Computed values

hybrid DFT (HSE06) predicts that a vanadium substitutional on calcium in cubic CaF2 (Fm-3m) has a nearest-neighbor V-F distance (charge state +3) of 1.82 Å, a vanadium displacement from the lattice site in the +3 charge state of 0.01 Å, a nearest-neighbor V-F distance (charge state +2) of 1.96 Å, a vanadium displacement from the lattice site in the +2 charge state of 0.01 Å, a nearest-neighbor V-F distance (charge state 0) of 2.18 Å and a vanadium displacement from the lattice site in the 0 charge state of 0.00 Å.